Simulation summary

At the PBEsol on r2SCAN geometries level, a Sn-on-Nb substitution in NbSi2 in P6222 (rich limits set by the pure elements or spontaneous vacancies, ignoring other compounds) (remark: not checked against measurements) shows a solution energy of Sn under Nb-rich conditions, relative to bulk Sn of 5.07 eV and a solution energy of Sn under Si-rich conditions, relative to bulk Sn of 3.09 eV.